Simulation summary

ReSSe in P3m1 was studied in PBE+D3(BJ), where its mean atomic volume equals 18 Å3/atom.